First-principles data

We ran hybrid DFT (HSE06) on Al4Pt2Ti(0001) [R-3m, No. 166] (13.8 Å thick) and found that its work function is 4.26 eV.

When a thin (001)-oriented layer of RuLa5Te4 (~10 Å thick, indexed on the ordered crystal's axes, outermost Ru replaced by Ir) is calculated with DFT (r2SCAN), the work function is 3.09 eV.

When Zn2Rh2Y(1 0 0) [P4/mbm, No. 127] (7.2 Å thick) is calculated with DFT (r2SCAN) (remark: doubtful), the work function is 4.26 eV.

We ran rev-vdW-DF2 on AlRh2Sc3(1 1 0) [P4/mmm, No. 123] (9.1 Å thick) and found that its work function is 4.12 eV.

We ran optPBE-vdW on U2PN2(10-11) [P-3m1, No. 164] (5.8 Å thick) and found that its work function is 2.64 eV.

When the (100) surface of Zr2Rh2Au [P4/mbm] (11.0 Å film) is calculated with hybrid DFT (HSE06) (remark: doubtful: the cells may differ in a second way, such as a distortion that only some of them made, so their differences needn't come from the stated change), the work function is 3.57 eV.

We ran DFT (r2SCAN) on ZnMg3Ca(0 1 0) [P2_1/m, No. 11] (6.4 Å thick) and found that its work function is 3.28 eV.

When ZnSc2(1 0 0) [I4/mmm, No. 139] (4.9 Å thick) is calculated with DFT (r2SCAN), the work function is 3.48 eV.

When a Sn(Se)^{0} center (site 4 of 6) in a sheet of SnTiSSe3 (36-atom supercell) is calculated with HSE12s (remark: doubtful), the work function is 5.33 eV.

We ran DFT (r2SCAN) on a thin (10-11)-oriented layer of Pt2B (t ≈ 10 Å, outermost Pt atoms replaced with Au) and found that its work function is 5.17 eV.

We ran r²SCAN+rVV10 on Pd2BaGeAs(1 0 0) [I4/mmm, No. 139] (8.8 Å thick) and found that its work function is 3.71 eV.

When the (10-10) surface of LuPdAl [P-62m] (18.6 Å film) is calculated with BEEF-vdW, the work function is 3.54 eV.

We ran hybrid DFT (HSE06) on the (11-20) surface of Fe2Si [P-3m1] (7.8 Å film) (remark: doubtful) and found that its work function is 4.65 eV.

We ran DFT-PBEsol on the (11-20) surface of CaPtAs [P-6m2] (8.4 Å film) and found that its work function is 3.94 eV.

When Zr3As2(0 0 1) [Pnma, No. 62] (10.1 Å thick) is calculated with DFT (r2SCAN), the work function is 3.93 eV.

When a thin (110)-oriented layer of Ga2AuPt (~9 Å thick, indexed on the ordered crystal's axes, outermost Ga replaced by Al) is calculated with DFT-PBEsol, the work function is 4.20 eV.